Calculated properties

Compound & Space group & Functional & Remark & Average electron effective mass [m0] \\
\hline
Rb$_{2}$AuInBr$_{4}$ & P2/m, monoclinic & LDA & - & 1.21 \\
RbScZnBr$_{3}$Cl$_{3}$ & P1, triclinic & PBEsol & doubtful & 1.34 \\
NaTaOCl$_{4}$ & C2, monoclinic & PBEsol & - & 1.05 \\
SiSbSe3 & R-3 & optB88-vdW & - & 0.13 \\
Li$_{2}$LaLuTe$_{4}$ & P2/m, monoclinic & r2SCAN+D3(BJ) & doubtful & 0.43 \\
CaSiN$_{2}$ (calcium silicon nitride) & I$\bar{4}$2d, tetragonal & WC & - & 1.34 \\
Ag4In3GaO8 & P-3m1 & PBEsol & - & 0.30 \\
In$_{3}$GaAlP$_{5}$ & Cm, monoclinic & r²SCAN & - & 0.13 \\